Simulation summary

ZrSnSSe3 (Pm), sheet, 2 layers / rev-vdW-DF2 / m$_e$* 0.56 m_0
In$_7$P$_5$Sb$_2$ (P1), neutral v$_{P}$ center (site 4 of 5), supercell size: 28 atoms / r²SCAN / calculated energy separation between the highest filled and lowest empty states 0.000 eV
Ti3Co2Cu3 (P-62m) / r²SCAN / a 6.539 angstrom / c 2.853 angstrom / D$_{calc}$ 7.105 g cm⁻³ / mean NN distance 2.462 angstrom / minimum distance between any two atoms 2.424 angstrom
Zr$_4$PN$_2$ (Cmcm), O$_{N}$ center, 1-in-8 replacement / r²SCAN / a 3.405 angstrom / cell parameter along the b axis 10.84 angstrom / c 11.41 angstrom / mean dopant–neighbour distance over the 6 closest atoms 2.340 angstrom / relative change in volume per atom 0.010 %
Ni$_5$Nb (F-43m), Au$_{Ni}$ center (16-fold site), 5% Au substitution / PBEsol / density of electronic states g(E) within roughly 0.4 eV on either side of the Fermi level 0.856 states/eV per atom
BiLuO$_3$(11-20) slab (R3c), thickness t = 8.8 Å / r²SCAN / ionization potential (IP) 5.9 eV
BaHBrCl (Pm) / r²SCAN (remark: doubtful) / m$_e$* 0.60 m_0
HfGe$_2$SiO$_8$ (C2/m), neutral v$_{Ge}$ center, supercell size: 24 atoms / r²SCAN+rVV10 / total spin moment m$_s$ of the cell 4 Bohr magnetons / highest spin moment of any atom 0.716 Bohr magnetons
Zn3CdTa2N6 (C2) / vdW-DF-C09 / harmonic mean of the directional hole effective masses 1.246 m_0
Al$_2$In$_3$PSb$_4$(11-20) slab (R3m), thickness t = 4.4 Å / HSE06 / ionization potential (IP) 5.5 eV
Al$_3$NiRh$_2$Zr$_2$Hf(010) slab (Amm2), thickness t = 18.2 Å / vdW-DF3-opt1 (remark: doubtful: it includes the strain energy of another functional's geometry) / E$_{surf}$ 2.3 J/m^2
L12 Rh$_3$Sc(311) slab, thickness t = 3.5 Å / HISS / E$_{vac}$ − E$_F$ 3.8 eV